α-cristobalite SiO2(101) surface with 4.9 single silanol groups per nm², Mo atom (in Cl3H3MoN2; bonded to N and 3 Cl, and to O of the surface) of the adsorbed product of the step O-MoCl4* + N2H4 → O-MoCl3(NHNH2)* + HCl (earlier: MoCl5 binds at O-H and loses Cl as HCl), coverage = 0.61/nm2 | PBEsol ΔSCF on r2SCAN+rVV10 geometries (remark: not checked against measurements; the product may have lower forms; about the mean of a spin-split line; functionals disagree widely; less sure for a transition metal in a compound) | core-level Mo 3d5/2 binding-energy shift (relative to Mo bonded to 6 C in gaseous hexacarbonylmolybdenum) 1.78 eV
amorphous In-Ga-Zn-O (In:Ga:Zn = 4:1:1), O atom (bonded to 4 In; 3.92 Å from the defect) at an O vacancy holding one H (charge -1; as H on metal; the missing O was bonded to 4 In; nearest metals Ga at 1.7 Å, In at 1.7 Å, In at 1.8 Å, In at 3.2 Å and Zn at 3.6 Å) | HSE06 on r2SCAN geometries (remark: such values missed their lab check; a learned potential made the glass; it may ionize in a larger cell; metals trap two of the electrons, and in HSE06 such forms are almost never as stable as charge +1) | electric quadrupole coupling constant C_Q of the O-17 nucleus -2.59 MHz
Si(100)-(2×1), with one NH2 and one H on each dimer, and every NH2 on the same side of the row, recoil ejection of NH2 from the surface, whole NH2 group kicked along the outward surface normal, 1 N–Si bond to the surface, group's N atom 0.61 Å below the topmost atom, 1.18 nm² cell, 0 K | r2SCAN meta-GGA | interatomic distance in the N–Si bond to the surface before momentum transfer 1.74 angstrom | mean N-H bond length within the group (before the kick) 1.02 Å | total Bader charge of the group before recoil -0.75 e | Bader charge on the kicked N atom before the kick -1.61 e
WSi2 (space group I4/mmm), silicon on the tungsten sublattice at the (110) stacking fault, fault vector 1/4[1-11] | r2SCAN meta-GGA | QTAIM charge of Si in the site adjacent to the fault plane 0.03 e | shortest interatomic distance from Si at the site adjacent to the fault plane (closest site) 2.442 angstrom | QTAIM charge of Si at a site remote from the fault 0.12 e | shortest bond length of Si in the bulk-like region away from the fault 2.602 angstrom | relaxation volume far from the fault 2.6 Å³
gaseous Mo(NtBu)2(NMe2)2, name: bis(tert-butylimido)bis(dimethylamido)molybdenum | ωB97M-V//ωB97X-D3(BJ) | ΔE_relax (cation, neutral geometry → cation geometry) -0.15 eV
substrate-free ZrO2 film with a thickness of 8 cation layers, cut parallel to the (110) plane of the polar Pca21 crystal, P ∥ c, 1 HF(ads) per face, 37 Å² cell | HSE06 on r2SCAN+rVV10 geometries (remark: not checked against measurements) | E_surf (mean of both faces, relative to the crystal and free HF at 0 K) 0.40 J/m^2 | E − E_ref (ref.: bulk monoclinic P21/c with isolated HF at 0 K) 177.9 meV per cation | parent bulk phase energy with the monoclinic (P21/c) bulk set to zero 62.7 meV per cation | adsorption energy per HF relative to the bare film (negative if favorable) -2.627 eV
amorphous In-Ga-Zn-O (In:Ga:Zn = 2:2:1), O atom (bonded to 3 In; 2.17 Å from the defect) at interstitial H (charge +1; as a hydroxyl; nearest metals Zn at 2.3 Å, In at 2.5 Å, Zn at 2.6 Å, In at 2.6 Å and In at 2.8 Å) | r2SCAN meta-GGA (remark: such values missed their lab check; a learned potential made the glass) | electric quadrupole coupling constant C_Q of the O-17 nucleus 5.14 MHz | quadrupolar asymmetry 0.61
chlorinated monoclinic HfO2(-111), with 2.3 terminal Cl and 6.9 bridging Cl per nm², one impact of a neutral 25 eV Ar atom, incident along the normal, on a line that passes 0.48 Å from Cl 1.1 Å above the top and 1.72 Å from Hf 0.6 Å below the top, slab at 0 K, at the moment of the greatest force on the projectile | r2SCAN+rVV10 on r2SCAN geometries (remark: not checked against measurements; one trajectory, not a mean) | PE vs. resting slab + distant projectile 11.43 eV
Ge(100)-(2×1) slab with one OH at the same end of every dimer in a row and one H at the opposite end, adsorbed product of the step O-H* + HfCl4 → O-HfCl3* + HCl, coverage = 0.78/nm2 | r2SCAN on r2SCAN+rVV10 geometries (remark: the product may have lower forms) | E_vac(with adsorbate) − E_vac(without adsorbate) 0.85 eV
Co(CH2CHCH2)(CO)2* → Co(CH2CHCH2)(CO)* + CO* on Co/Si-terminated CoSi(100) | r2SCAN+rVV10//rev-vdW-DF2 (remark: this method puts whole depositions too far uphill; the slab's lower magnetic state isn't used) | energy change of the surface reaction, each species adsorbed on its own -0.71 eV
reaction AlH3Cl* + RhCl2* → AlH2Cl* + RhHCl2* on the Al/Rh-terminated RhAl(110) surface | RPBE//rev-vdW-DF2 (remark: this method puts whole depositions too far uphill) | energy change of the surface reaction, each species adsorbed on its own -0.19 eV
a-InGaZnO4 cooled at a rate of 3 × 10¹² K/s, In atom (bonded to 6 O; 2.81 Å from the defect) at interstitial H (charge +1; as a hydroxyl; nearest metals In at 2.3 Å, Zn at 2.4 Å, Zn at 2.4 Å, Ga at 2.7 Å and In at 2.8 Å) | r2SCAN meta-GGA (remark: such values missed their lab check, which had only other elements; a learned potential made the glass; includes a lasting rearrangement of the glass) | ¹¹⁵In NMR quadrupolar coupling parameter C_Q -151 MHz | quadrupolar asymmetry 0.75
isolated Be⁰–Na⁰ atom pair, lowest electronic state found, interaction energy divided by the bare nuclear Coulomb repulsion | scalar-relativistic r2SCAN (remark: not checked against measurements) | screening function of the repulsive pair potential at 0.6 Å 0.0868 | screening function of the repulsive pair potential at 0.7 Å 0.0604 | screening function of the repulsive pair potential at 0.8 Å 0.0430 | screening function of the repulsive pair potential at 0.9 Å 0.0317 | screening function of the repulsive pair potential at 1 Å 0.0245 | screening function of the repulsive pair potential at 1.1 Å 0.0196
the reaction Al(N(CH3)2)(EtCp)* → Al(EtCp)* + N(CH3)2* on Al-terminated RuAl(100) | r2SCAN+rVV10//rev-vdW-DF2 (remark: the same calculation in rev-vdW-DF2 missed its lab check) | E_TS − E_IS, with the adsorbed reactant as initial state 1.21 eV
amorphous In-Ga oxide (In:Ga = 1:1), O atom (bonded to 2 In and 2 Ga at 1.88 to 2.37 Å), defect-free, quenched sample 3 | r2SCAN with semicore states (remark: such values missed their lab check; a learned potential made the glass) | electric quadrupole coupling constant C_Q of the O-17 nucleus -2.29 MHz
alpha-Al2O3, Re_{Al} defect, orientation-averaged, defect charge +1, spin moment 3 μ_B, concentration 1·10²⁰ cm⁻³, neglecting scattering by free electrons and holes | HSE06 (partly with r2SCAN force constants) + T-matrix and Boltzmann transport (remark: the same calculation in r2SCAN missed its lab check on dopants that give free carriers; the defect's scattering is probably a little low; leaves out scattering by the defect's spin or reorientation; may not be converged in the phonon mesh) | κ_lat at room temperature with boundary scattering (L = 20 nm) 10.4 W/(m·K) | κ_lat at room temperature with boundary scattering (L = 100 nm) 15.1 W/(m·K) | κ_lat at room temperature with boundary scattering (L = 1000 nm) 20.6 W/(m·K)